Simulation summary

compound & space group & method & elastic Debye temperature [K] & experiment \\
\hline
NiAs-type AlAs & P63/mmc & DFT (PBEsol) & 360.9 & AlAs (cubic, F-43m): Debye temperature 417 K (300 K) \\